First-principles data

| crystal | case | theory | remark | number of free carriers per dopant in the host's bands |
|---|---|---|---|---|
| F-43m InAs host with phosphorus incorporated at 1.56% of the arsenic lattice positions (2.8×10²⁰ cm⁻³) | ordered neutral dopants, r2SCAN+rVV10 lattice parameters of the pristine host, spin-orbit coupling neglected | DFT (r2SCAN) | not checked against measurements | 0.00 |
| F-43m InSb host with thallium incorporated at 3.12% of the indium lattice positions (4.5×10²⁰ cm⁻³) | ordered neutral dopants, r2SCAN+rVV10 lattice parameters of the pristine host, spin-orbit coupling neglected | DFT (r2SCAN) | not checked against measurements | 0.00 |
| 2H-MoS₂ (space group P63/mmc) with F replacing 2.08% of the S atoms (7.7×10²⁰ cm⁻³) | bulk layered crystal, periodic neutral dopants, undoped r2SCAN+rVV10 lattice, site symmetry m, no SOC | r2SCAN on r2SCAN+rVV10 geometries | not checked against measurements; another form is close in energy, and other methods may prefer it; one dopant per cell can't show mixed charge states | 0.00 |
| Pb-doped AlN (P63mc, 2.78% of Al sites substituted, 1.3×10²¹ cm⁻³) | regularly spaced neutral dopants, constrained to the pristine r2SCAN cell, no SO coupling | TASK on r2SCAN geometries | not checked against measurements; one dopant per cell can't show mixed charge states | 0.00 |
| Te-doped AlN (P63mc, 2.78% of N sites substituted, 1.3×10²¹ cm⁻³) | periodic neutral dopants, r2SCAN lattice of the undoped material, dopant site symmetry m, SOC not included | LAK on r2SCAN geometries | not checked against measurements; one dopant per cell can't show mixed charge states | 0.00 |
| InAs (F-43m) with Cl on 3.12% of the As sites (5.6×10²⁰ cm⁻³) | periodic array of neutral dopants, at the undoped r2SCAN+rVV10 lattice, site symmetry mm2, no spin-orbit coupling | TASK on r2SCAN geometries | not checked against measurements; the host is distorted throughout the cell; one dopant per cell can't show mixed charge states | 0.00 |
| anatase TiO2 (I41/amd) with Ce on 3.12% of the Ti sites (9.1×10²⁰ cm⁻³) | periodic array of neutral dopants, at the undoped r2SCAN lattice, no spin-orbit coupling | TASK on r2SCAN geometries | not checked against measurements | 0.00 |
| Fd-3m diamond containing 5.5×10²¹ cm⁻³ of substitutional N (3.12% of all C sites) | periodic doping, neutral charge state, lattice vectors held at pristine r2SCAN values, 3m symmetry at the dopant, SOC off | LAK on r2SCAN geometries | not checked against measurements; one dopant per cell can't show mixed charge states | 0.00 |
| AlAs (F-43m) with 6.25% of the As atoms replaced by O (1.4×10²¹ cm⁻³) | periodic doping, neutral charge state, lattice vectors held at pristine r2SCAN values, 3m symmetry at the dopant, SOC off | TASK on r2SCAN geometries | not checked against measurements; one dopant per cell can't show mixed charge states | 0.00 |
| orthorhombic MgZnO₂ (Pmc2₁) doped with Ge at 3.12% of the Mg sites, i.e. 6.6×10²⁰ Ge per cm³ | ordered alloy, neutral dopants in a periodic supercell, undoped r2SCAN lattice parameters, without SOC | DFT (r2SCAN) | not checked against measurements; one dopant per cell can't show mixed charge states | 0.00 |
| C2/m β-Ga₂O₃ with 4.17% Lu-for-Ga substitution (1.6×10²¹ dopants per cm³) | neutral dopants periodically arranged on C_s sites with 6-fold oxygen coordination, undoped lattice constants from r2SCAN, SOC omitted | DFT (r2SCAN) | not checked against measurements | 0.00 |
| 2H-WSe2 (P63/mmc) with Si on 2.08% of the Se sites (6.7×10²⁰ cm⁻³) | bulk layered crystal, periodic array of neutral dopants, at the undoped r2SCAN+rVV10 lattice, no spin-orbit coupling | TASK on r2SCAN+rVV10 geometries | not checked against measurements; one dopant per cell can't show mixed charge states | 0.00 |